Calculated properties

## As1 Ga1 S4 (space group I-4, No. 82)
r²SCAN+D4 results
formation energy: -0.4 eV/atom

## Bi2 Ca2 O2 Sr3 (space group P-4m2, No. 115)
r²SCAN+D3(BJ) results
remark: doubtful: it includes the strain energy of another functional's geometry
formation energy: -2.0 eV/atom

## Cu3TaS3Te (space group R3m)
PET-MAD-S 1.6 (machine-learned potential) results
formation energy: -0.7 eV/atom

## VAu (space group P4/nmm)
HSE06 results
remark: doubtful
formation energy: -0.1 eV/atom

## half-Heusler NbFeBi
r2SCAN results
formation energy: 0.2 eV/atom

## Ba1 Ga2 Pt1 (space group R-3m, No. 166)
HSE06 results
remark: doubtful: it includes the strain energy of another functional's geometry
formation energy: -0.7 eV/atom

## O5 Sr2 Zn3 (space group Immm, No. 71)
r2SCAN results
formation energy: -2.1 eV/atom

## Ag3 O6 Sc1 Y2 (space group C2/m, No. 12)
PBEsol results
formation energy: -2.3 eV/atom

## Ca2 S1 Te2 Zn1 (space group Immm, No. 71)
WC results
formation energy: -1.3 eV/atom

## BaInPdCd (space group R3m)
HSE06 results
formation energy: -0.6 eV/atom

## Cd5 Hg1 S4 Te2 (space group P1, No. 1)
r²SCAN+SOC results
formation energy: -0.6 eV/atom

## Mg2ScAg (space group F-43m)
r²SCAN+SOC results
formation energy: -0.2 eV/atom

## ordered Rb<sub>0.5</sub>Li<sub>0.5</sub>Cl (space group P4/nmm, No. 129)
LDA results
formation energy: -2.1 eV/atom

## C3 Ta4 Ti2 (space group P3m1, No. 156)
PET-OMAD-S (machine-learned potential) results
formation energy: -0.7 eV/atom

## Ag1 Al1 S1 Se1 (space group Cc, No. 9)
MACE-MPA-0 (machine-learned potential) results
formation energy: -0.7 eV/atom

## Cs1 O2 Rb1 Zn1 (space group I4mm, No. 107)
SevenNet-l3i5 (machine-learned potential) results
formation energy: -1.3 eV/atom